With DFT (PBEsol), we obtain for tetragonal Si2GeC (P-4m2, No. 115) (+0.8% uniaxial strain parallel to [110]) an electronic DOS in a window of about ±0.2 eV centered on the Fermi energy of 0.213 states/eV per atom and a mean Fermi speed of 5.117 10⁵ m/s.
With rev-vdW-DF2, we obtain for Mn2SbBr (R3m) a mean atomic volume of 22.4 Å³ per atom.